First-principles data

When an O atom (bonded to 3 In; 3.06 Å from the defect) at interstitial H (charge -1; as a hydroxyl; nearest metals In at 2.6 Å, In at 2.6 Å, In at 3.2 Å, Ga at 3.2 Å and In at 3.3 Å) in amorphous In-Ga oxide (In:Ga = 3:1) is calculated with LAK on r2SCAN geometries (remark: such values missed their lab check; a learned potential made the glass; it may ionize in a larger cell; metals trap two of the electrons, and in HSE06 such forms are almost never as stable as charge +1), the ¹⁷O NMR quadrupolar coupling parameter C_Q is 3.79 MHz.
When an O atom (bonded to 3 Ga at 1.84 to 1.89 Å) in a-InGaZnO (In:Ga:Zn = 1:3:2) (pristine, quenched model 5) is calculated with DFT (r2SCAN) (remark: such values missed their lab check; a learned potential made the glass), the ¹⁷O NMR quadrupolar coupling parameter C_Q is 5.34 MHz and the EFG asymmetry parameter η is 0.23.
We ran LAK on r2SCAN geometries on an O atom (bonded to 2 In and 2 Zn; 2.77 Å from the defect) at an O vacancy holding two H (charge 0; as two H on metals; the missing O was bonded to 2 In, 1 Ga and 1 Zn; nearest metals Zn at 2.0 Å, Ga at 2.4 Å, In at 2.5 Å, In at 2.5 Å and Ga at 3.3 Å) in amorphous InGaZnO4 of low density (4.75 g/cm³) (remark: such values missed their lab check; a learned potential made the glass) and found that its ¹⁷O NMR quadrupolar coupling parameter C_Q is -3.08 MHz.
We ran DFT (r2SCAN) on an O atom (bonded to 1 Ga and 3 Zn; 2.99 Å from the defect) at an O vacancy (charge 0; the missing O was bonded to 1 In, 1 Ga and 2 Zn; nearest metals Zn at 1.6 Å, In at 1.9 Å, Zn at 2.3 Å, Ga at 2.5 Å and Zn at 3.2 Å) in a-InGaZnO (In:Ga:Zn = 1:1:2) (remark: such values missed their lab check; a learned potential made the glass; it may ionize in a larger cell; includes a lasting rearrangement of the glass) and found that its ¹⁷O NMR quadrupolar coupling parameter C_Q is -2.45 MHz and its EFG asymmetry parameter η is 0.10.
When an O atom (bonded to 3 Ga at 1.87 to 2.00 Å) in a-Ga-Zn-O (cation ratio Ga:Zn = 5:1) (pristine, quenched model 2) is calculated with r2SCAN with semicore states (remark: such values missed their lab check; a learned potential made the glass), the ¹⁷O NMR quadrupolar coupling parameter C_Q is 5.52 MHz.
We ran HSE06 on r2SCAN geometries on an O atom (bonded to 3 In and 1 Zn; 3.97 Å from the defect) at interstitial H (charge -1; as H on metal; nearest metals Zn at 1.6 Å, In at 2.3 Å, In at 2.5 Å, Zn at 2.8 Å and In at 3.1 Å) in a-In-Zn-O (cation ratio In:Zn = 1:2) (remark: such values missed their lab check; a learned potential made the glass; the structure isn't a minimum in HSE06; usually not the lowest form at this charge; includes a lasting rearrangement of the glass; the sign means little, as η is near 1) and found that its ¹⁷O NMR quadrupolar coupling parameter C_Q is 1.79 MHz.
When an O atom (bonded to 2 In and 1 Zn; 2.73 Å from the defect) at an O vacancy holding one H (charge -1; as H on metal; the missing O was bonded to 3 In and 1 Ga; nearest metals Ga at 1.6 Å, In at 2.2 Å, In at 2.4 Å, In at 2.5 Å and Ga at 3.4 Å) in a-InGaZnO (In:Ga:Zn = 2:1:2) is calculated with DFT (r2SCAN) (remark: such values missed their lab check; a learned potential made the glass; the structure isn't a minimum in HSE06; it may ionize in a larger cell; metals trap two of the electrons, and in HSE06 such forms are almost never as stable as charge +1), the ¹⁷O NMR quadrupolar coupling parameter C_Q is 4.33 MHz and the EFG asymmetry parameter η is 0.42.
We ran r2SCAN with semicore states on an O atom (bonded to 2 Ga and 1 Zn at 1.85 to 1.92 Å) in a-InGaZnO (In:Ga:Zn = 1:1:4) (pristine, quenched model 1) (remark: such values missed their lab check; a learned potential made the glass) and found that its ¹⁷O NMR quadrupolar coupling parameter C_Q is 5.59 MHz.
We ran DFT (r2SCAN) on an O atom (bonded to 2 In and 2 Zn; 3.55 Å from the defect) at interstitial H (charge -1; as H on metal; nearest metals Ga at 1.7 Å, In at 1.9 Å, Zn at 2.2 Å, Ga at 3.0 Å and In at 3.4 Å) in amorphous In-Ga-Zn oxide (In:Ga:Zn = 3:1:2) (remark: such values missed their lab check; a learned potential made the glass; the structure isn't a minimum in HSE06; usually not the lowest form at this charge) and found that its ¹⁷O NMR quadrupolar coupling parameter C_Q is -1.06 MHz and its EFG asymmetry parameter η is 0.59.
We ran DFT (r2SCAN) on an O atom (bonded to 3 In; 3.92 Å from the defect) at an O vacancy (charge +2; the missing O was bonded to 3 In; nearest metals In at 2.6 Å, In at 2.6 Å, In at 2.7 Å, In at 3.1 Å and In at 3.5 Å) in amorphous In-Ga-Zn oxide (In:Ga:Zn = 3:1:1) (remark: such values missed their lab check; a learned potential made the glass) and found that its ¹⁷O NMR quadrupolar coupling parameter C_Q is 5.89 MHz and its EFG asymmetry parameter η is 0.59.
We ran DFT (r2SCAN) on an O atom (bonded to 1 Ga and 2 Zn; 1.58 Å from the defect) at interstitial H (charge -1; as a hydroxyl; nearest metals Zn at 2.4 Å, Ga at 2.4 Å, Zn at 2.4 Å, Zn at 2.7 Å and Zn at 2.7 Å) in a-Ga-Zn-O (cation ratio Ga:Zn = 1:2) (remark: such values missed their lab check; a learned potential made the glass; metals trap two of the electrons, and in HSE06 such forms are almost never as stable as charge +1) and found that its ¹⁷O NMR quadrupolar coupling parameter C_Q is 3.57 MHz and its EFG asymmetry parameter η is 0.82.
We ran HSE06 on r2SCAN geometries on an O atom (bonded to 1 In and 3 Zn; 3.99 Å from the defect) at interstitial H (charge -1; as H on metal; nearest metals Zn at 1.7 Å, Zn at 1.7 Å, In at 2.6 Å, Zn at 2.8 Å and Zn at 3.0 Å) in a-In-Zn-O (cation ratio In:Zn = 1:3) (remark: such values missed their lab check; a learned potential made the glass; usually not the lowest form at this charge; includes a lasting rearrangement of the glass) and found that its ¹⁷O NMR quadrupolar coupling parameter C_Q is -1.39 MHz.
We ran HSE06 on r2SCAN geometries on an O atom (neighbours Zn at 2.00 Å (which has 3 O), In at 2.06 Å (5 O), In at 2.11 Å (5 O); 2.92 Å from the defect) at an O vacancy (charge 0; the missing O was bonded to 3 In and 1 Zn; nearest metals Zn at 1.8 Å, In at 1.9 Å, In at 2.1 Å, In at 2.2 Å and In at 3.6 Å) in a-InGaZnO (In:Ga:Zn = 2:1:1) (remark: such values missed their lab check; a learned potential made the glass; includes a lasting rearrangement of the glass) and found that its ¹⁷O NMR quadrupolar coupling parameter C_Q is 3.62 MHz and its EFG asymmetry parameter η is 0.41.
We ran DFT (r2SCAN) on an O atom (bonded to 1 In and 3 Ga at 1.89 to 2.18 Å) in a-In-Ga-O (cation ratio In:Ga = 1:1) (pristine, quenched model 3) (remark: such values missed their lab check; a learned potential made the glass; the sign means little, as η is near 1) and found that its ¹⁷O NMR quadrupolar coupling parameter C_Q is -2.74 MHz and its EFG asymmetry parameter η is 0.97.
When an O atom (bonded to 3 Ga; 3.95 Å from the defect) at interstitial H (charge -1; as a hydroxyl; nearest metals Ga at 2.4 Å, Ga at 2.4 Å, In at 2.5 Å, In at 2.6 Å and Ga at 3.0 Å) in a-In-Ga-O (cation ratio In:Ga = 1:5) is calculated with DFT (r2SCAN) (remark: such values missed their lab check; a learned potential made the glass; metals trap two of the electrons, and in HSE06 such forms are almost never as stable as charge +1), the ¹⁷O NMR quadrupolar coupling parameter C_Q is 6.18 MHz and the EFG asymmetry parameter η is 0.24.
We ran LAK on r2SCAN geometries on an O atom (of a hydroxyl; neighbours Ga at 2.09 Å (which has 5 O), In at 2.22 Å (6 O), Ga at 2.30 Å (5 O); H at 0.978 Å; 0.98 Å from the defect) at interstitial H (charge -1; as a hydroxyl; nearest metals Ga at 2.5 Å, In at 2.6 Å, Ga at 2.6 Å, In at 2.8 Å and Ga at 2.9 Å) in a-In-Ga-O (cation ratio In:Ga = 1:2) (remark: such values missed their lab check; a learned potential made the glass; metals trap two of the electrons, and in HSE06 such forms are almost never as stable as charge +1; includes a lasting rearrangement of the glass) and found that its ¹⁷O NMR quadrupolar coupling parameter C_Q is -5.05 MHz and its EFG asymmetry parameter η is 0.61.